First-principles data

Calculations on a (100)-oriented GaAl surface in Aem2 (9.1 Å thick film) with PBEsol (remark: doubtful) yield an electronic DOS in a window of about ±0.2 eV centered on the Fermi energy of 0.229 states/eV per atom.
Calculations on substitutional carbon on the nitrogen site (next to 6 Zr) in HfZr$_2$N$_3$ in P$\bar{3}$m1 (8.33% C-doped) with PBEsol yield an electronic DOS in a window of about ±0.4 eV centered on the Fermi energy of 0.300 states/eV per atom.